Simulation summary

## (SeOF3)(PF6) (Pnma)
diffusion Monte Carlo on cohesion (with LDA's fixed nodes) results
cohesive energy by diffusion Monte Carlo: 3.28 eV per atom

## Sb (I-43m)
r2SCAN+rVV10 results
density: 4.93 g/cm³
energy above competing phases: 294 meV/atom
cohesive energy: 2.50 eV/atom
experiment: Sb (R-3m): cohesive energy 63.2 kcal/mol, or 2.74 eV per atom (enthalpy of atomization); Sb (trigonal, R-3m): density 6.62 g/cm³ (293 K)

## rhombohedral Bi8Se3 (R-3m, #166), (01-15) face
r2SCAN+rVV10 results
work function: 4.11 eV

## triclinic CuMo2O8Zn (P1, #1)
r2SCAN+U results
remark: the magnetic order is undecided
net moment: 0.08 μB per atom

## cubic CoFe2Sn (F-43m, #216)
r2SCAN meta-GGA results
largest atomic moment: 2.95 μB
magnetisation: 1.39 T
size of the spin polarisation at Fermi level: 62 %
lead of parallel spins over the best other order: 82 meV per magnetic atom

## OZn
derived from AFQMC on cohesion (with the RPA's size correction) results
correlation contribution to the cohesive energy: 1.54 eV per atom

## cubic Gd2Mo2O7 (Fd-3m, #227), (110) face
r2SCAN meta-GGA results
surface energy: 1.38 J/m²

## orthorhombic B2N3Th3 (Cmmm, #65)
r2SCAN+rVV10 results
volume: 14.4 Å³ per atom

## monoclinic BiCaSe4Y (P2/m, #10)
HSE06 hybrid DFT results
calculated least direct gap: 2.01 eV

## HgTeO3 (P-1)
r2SCAN meta-GGA results
energy of formation: -0.82 eV per atom
experiment: HgTeO3 (phase not stated): formation enthalpy -441.62 kJ/mol

## orthorhombic C4Hf3Ti (Cmmm, #65)
r2SCAN meta-GGA results
volume: 11.9 Å³ per atom

## monoclinic Ca3CoNb2O9 (P2_1/c, #14)
r2SCAN+U results
volume: 12.0 Å³ per atom